Computed values

According to r2SCAN, the 119Sn Mössbauer spectrum of HoMn6Sn6 (space group P6/mmm) has a mean isomer shift against CaSnO3 or SnO2 of 1.90 mm/s.
At the r2SCAN level, the 119Sn Mössbauer spectrum of AgAuSn4 (space group I-4m2) shows a mean isomer shift against CaSnO3 or SnO2 of 2.54 mm/s.
According to r2SCAN, the 119Sn Mössbauer spectrum of ZrCo2Sn2 (space group Pmmn) has a mean isomer shift against CaSnO3 or SnO2 of 1.59 mm/s.
According to r2SCAN+rVV10, the 119Sn Mössbauer spectrum of NaInSn2I6 (space group R3) has a mean isomer shift against CaSnO3 or SnO2 of 3.95 mm/s.
According to r2SCAN, the 119Sn Mössbauer spectrum of ordered BaPt2Sn1.5Ge0.5 (space group P-4m2) has a mean isomer shift against CaSnO3 or SnO2 of 1.81 mm/s.
According to r2SCAN, the 119Sn Mössbauer spectrum of SrIrSn2 (space group P2_1/m) has a mean isomer shift against CaSnO3 or SnO2 of 1.82 mm/s.
At the r2SCAN level, the 119Sn Mössbauer spectrum of YPtSn3 (space group Cmmm) shows a mean isomer shift against CaSnO3 or SnO2 of 1.83 mm/s.
At the r2SCAN level, the 119Sn Mössbauer spectrum of Ca2Rh3PdSn4 (space group P-4m2) shows a mean isomer shift against CaSnO3 or SnO2 of 1.70 mm/s.
According to r2SCAN, the 119Sn Mössbauer spectrum of Sr2PdGa3Sn4 (space group P-4m2) has a mean isomer shift against CaSnO3 or SnO2 of 2.15 mm/s.
According to r2SCAN, the 119Sn Mössbauer spectrum of Ba2Pt4GaSn3 (space group P-4m2) has a mean isomer shift against CaSnO3 or SnO2 of 1.79 mm/s.
At the r2SCAN level, the 119Sn Mössbauer spectrum of HfNi15Sn4 (space group P4/mmm) shows a mean isomer shift against CaSnO3 or SnO2 of 1.40 mm/s.
According to r2SCAN, the 119Sn Mössbauer spectrum of Ti3Nb3Sn2 (space group Pmm2) has a mean isomer shift against CaSnO3 or SnO2 of 1.44 mm/s.